Calculated properties

Q: What does r²SCAN give for the Cr-Co-Ga compound CrCo6Ga5 (Cmmm)?
A: The elastic constant (C44) is 122 GPa, the elastic constant (C55) is 130 GPa and the elastic constant (C66) is 46.2 GPa.

Task: estimate the r2SCAN+rVV10 result for CuIrTe4 (copper iridium telluride) (C2/m).
Answer: elastic constant (C46) -7.8 GPa

Task: estimate the r2SCAN+rVV10 result for Sn5Se5S (C2/m).
Answer: elastic constant (C46) -0.2 GPa

Q: What does r²SCAN give for Sr2CaAl2Ge2 (strontium calcium aluminum germanide) (Immm)?
A: The elastic constant (C11) is 120 GPa, the elastic constant (C12) is 17.7 GPa, the elastic constant (C13) is 21.7 GPa, the elastic constant (C22) is 75.4 GPa, the elastic constant (C23) is 22.6 GPa and the elastic constant (C33) is 91.7 GPa.

Task: estimate the r2SCAN+U result for MnIn2SnO6 (manganese indium tin oxide) (R-3).
Answer: elastic constant (C11) 294 GPa, elastic constant (C12) 122 GPa, elastic constant (C13) 55.6 GPa, elastic constant (C33) 121 GPa, elastic constant (C44) 34.4 GPa and elastic constant (C14) 2.8 GPa

Q: What does r2SCAN+rVV10 give for ordered Hg0.4Cd0.4Zn0.2Te (I-4m2)?
A: The elastic constant (C11) is 68.6 GPa, the elastic constant (C12) is 25.6 GPa, the elastic constant (C13) is 38.8 GPa, the elastic constant (C33) is 57.5 GPa, the elastic constant (C44) is 21.0 GPa and the elastic constant (C66) is 8.9 GPa.

Q: What does r²SCAN give for Sc(O2)(PO4) (P21/c)?
A: The elastic constant (C46) is 1.9 GPa.

Q: What does r²SCAN give for the Sc-Co-Rh compound Sc6Co2Rh (Immm)?
A: The elastic constant (C44) is 31.7 GPa, the elastic constant (C55) is 31.2 GPa and the elastic constant (C66) is 34.5 GPa.